We ran transition-state theory on optB88-vdW//r²SCAN+rVV10 (no better than guessing on published processes) on the initial uptake of (diisopropylamino)silane after the inhibitor butanethiol (100 Pa; a full layer wherever it stays) on uncovered Cu(111) compared with a SiOCH surrogate, methylated amorphous SiO2 carrying 2.8 Si-bound CH3 and 1.4 OH per nm² (precursor supplied at 10 Pa) (remark: r2SCAN+rVV10 missed its lab check on sticking probabilities; first steps on ideal surfaces, not a film's selectivity; one patch of a glass that a learned potential made; the slab may have a lower form; this approach missed its lab check on selectivity; uptake on Cu(111) is rough) and found that its log10 of the uptake selectivity for Cu(111) over SiOCH (ratio of rates) at 150 °C is -37.1 and its log10 of the uptake selectivity for Cu(111) over SiOCH (ratio of rates) at 250 °C is -29.8.